Simulation summary

elpasolite YNaRb$_{2}$F$_{6}$(100) surface, outermost layer half a plane of Rb$_{2}$F$_{2}$, subsurface NaYF$_{4}$, from the bulk band edges; HSE06; ionization energy: 8.49 eV
WSc$_{2}$Ba$_{3}$O$_{9}$(10$\bar{1}$1) surface [P$\bar{3}$m1, No. 164], outermost layer ScO$_{2}$, subsurface BaO, from the bulk band edges; HSE06; electron affinity: 1.11 eV
InMg$_{2}$CuS$_{4}$ [I$\bar{4}$2m, No. 121], vacancy on the Mg sublattice (VMg); r²SCAN with HSE06 band edges (remark: further charges may be stable); unpaired electrons (charge 0): 2; unpaired electrons (charge -1): 1; unpaired electrons (charge -2): 0.00
GaAu$_{4}$Sr$_{2}$Si$_{3}$(112) surface [P$\bar{4}$m2, No. 115], outermost layer AuSi, subsurface Sr$_{2}$Au$_{2}$GaSi; r²SCAN; tensile surface stress averaged over directions: 0.8 N/m
Al4SiO8 [C2/m], F on O's site, site 4i at 0.16 0 0.21, in the growth that favours it most; r²SCAN with HSE06 band edges; formation energy with Fermi level at valence band top (charge +1): -2.92 eV; formation energy with Fermi level at valence band top (charge 0): 3.46 eV; formation energy with Fermi level at valence band top (charge -1): 8.83 eV
GaCoCe(001) surface [C2/m, No. 12], outermost layer Ce, subsurface CoGa; r²SCAN; surface energy: 1.20 J/m²
Mg6Bi2PN [Fm-3m], (111) surface, ending in half a plane of P over Bi, from the bulk band edges; HSE06; electron affinity: 4.62 eV
baddeleyite (zirconium dioxide), complex of a substitutional Hf impurity at the Zr site and a substitutional Y impurity at the Zr site (HfZr–YZr); r²SCAN; lowest energy found relative to the nearest pair (charge -1, 4.56 Å apart): 0.01 eV
RuPSe(100) surface [P2$_{1}$/c, No. 14], outermost layer Se, subsurface Ru; r²SCAN; outer atoms move out from slab middle (Se): 0.04 Å
LiMo$_{3}$O$_{16}$P$_{3}$(001) surface [P$\bar{1}$, No. 2], outermost layer O, subsurface O; r²SCAN+U; filled surface states above valence top: 0.14 eV; tensile surface stress averaged over directions: 0.4 N/m
zinc antimonite [P4$_{2}$/mbc, No. 135], substitutional N impurity at the O site (NO), on the 8g position, fractional coordinates 0.18, 0.68, 0.25; r²SCAN with HSE06 band edges; unpaired electrons (charge +3): 2; unpaired electrons (charge +2): 1; unpaired electrons (charge +1): 0.00; unpaired electrons (charge 0): 1; unpaired electrons (charge -1): 0.00
BaGeOF$_{4}$ [Pbcm, No. 57], substitutional K impurity at the Ba site (KBa); r²SCAN with HSE06 band edges (remark: further charges may be stable); emission width at 300 K (electron capture at charge 0): 0.78 eV